DFT results

A full inhibitor layer of phenol (bound by phenol → C6H5O* + ½ H2) on bare (0001) face of ruthenium (1.57 nm² cell, 2.5 molecules per nm²) was studied in r2SCAN+rVV10, where its mean d(O-Ru) of the bonds to the surface equals 2.12 angstrom, its mean d(C-Ru) of the bonds to the surface equals 2.29 angstrom, its mean Bader charge of the largest adsorbed fragment of a molecule equals -0.83 e and its Δμ per cell vs. the uninhibited surface (positive for positive end outward) equals 1.10 e Å.